DFT results

* hexagonal ordered Sr0.5Ca0.5Pt3Al2 (space group P6/mmm): WC (remark: doubtful) density of states within about 0.4 eV of the Fermi level 0.267 states/eV per atom
* monoclinic Co2Ni3PtSn6 (space group Pm): DFT (PBEsol) density of states within about 0.4 eV of the Fermi level 0.422 states/eV per atom
* Pt2CoPdNi4Si4 (space group Amm2), +1% biaxial strain in the (001) plane: HSE06 hybrid DFT density of states within about 0.4 eV of the Fermi level 0.211 states/eV per atom, energy relative to the unstrained cell 2.505 meV/atom, mean in-plane stress, positive in tension 3.207 GPa
* VMo3Se6Te2 (space group P3m1): rev-vdW-DF2 density of states within about 0.4 eV of the Fermi level 0.249 states/eV per atom, spin polarisation near the Fermi level -10.88 %, largest spin moment on one atom 0.738 μB
* Ti4NbMo3Fe4 (space group P2/m): DFT-LDA density of states within about 0.4 eV of the Fermi level 1.121 states/eV per atom
* cubic InNi7O12 (space group Im-3): r2SCAN meta-GGA density of states within about 0.4 eV of the Fermi level 0.329 states/eV per atom, spin polarisation near the Fermi level -10.38 %, largest spin moment on one atom 0.886 μB
* In4Al2N3As3 (space group P3m1): WC density of states within about 0.4 eV of the Fermi level 0.118 states/eV per atom
* Sn5S6Te4 (space group P3m1): HSE06+D3(BJ) density of states within about 0.4 eV of the Fermi level 0.164 states/eV per atom
* Au7In2Ga2 (space group C2/m), at 15 GPa: HSE06 hybrid DFT density of states within about 0.4 eV of the Fermi level 0.233 states/eV per atom
* trigonal Ni9In2GaN3 (space group P-3m1): DFT (PBEsol) density of states within about 0.4 eV of the Fermi level 0.469 states/eV per atom
* trigonal NbW2MoS8 (space group P3m1): optB86b-vdW density of states within about 0.4 eV of the Fermi level 0.204 states/eV per atom
* tetragonal FeCo2Ni9 (space group P4/mmm), 4 GPa: HSE06 hybrid DFT density of states within about 0.4 eV of the Fermi level 0.295 states/eV per atom, spin polarisation near the Fermi level -29.55 %, largest spin moment on one atom 3.497 μB
* pyrochlore Y2V2O7, 1.5 GPa: r2SCAN meta-GGA (remark: doubtful) density of states within about 0.4 eV of the Fermi level 0.464 states/eV per atom
* monoclinic ordered La4PTe2Se0.5S0.5 (space group C2/m): BEEF-vdW density of states within about 0.4 eV of the Fermi level 0.569 states/eV per atom
* orthorhombic Cu3AsS4 (space group Amm2): HSE06 hybrid DFT density of states within about 0.4 eV of the Fermi level 0.311 states/eV per atom
* Ti2FeIr2CuGa2 (space group P-4m2), P-4m2 order with 100% unlike pairs: DFT (PBEsol) density of states within about 0.4 eV of the Fermi level 0.564 states/eV per atom